First-principles data

W-site-doped 2H-WS2 (P63/mmc) with an atomic ratio Ta/(W + Ta) of 3.12% (5.7×10²⁰ cm⁻³), layered crystal in bulk form, neutral dopant superlattice, r2SCAN+rVV10 cell parameters of the undoped host, SOC excluded; TASK on r²SCAN+rVV10 geometries (remark: not checked against measurements); Fermi level below the valence band edge: 0.336 eV; Fermi level below the conduction band edge: 1.662 eV
2H-WS2 (P63/mmc) with N on 2.08% of the S sites (7.7×10²⁰ cm⁻³), bulk layered crystal, periodic array of neutral dopants, at the undoped r2SCAN+rVV10 lattice, no spin-orbit coupling; TASK on r²SCAN+rVV10 geometries (remark: not checked against measurements); Fermi level below the valence band edge (undoped host with as many holes in jellium): 0.440 eV